Computed values

formula	symmetry	functional	m*_DOS,e [m0]	lightest principal electron mass [m0]	m*e along the heaviest axis [m0]	splitting between the lowest and next conduction bands at the conduction band minimum [eV]	hole density-of-states effective mass [m0]	effective hole mass mh* along the direction of smallest mass [m0]
trigonal Ca2H3Br	P-3m1	r2SCAN+rVV10	2.74	0.58	0.76	1.20	0.39	0.20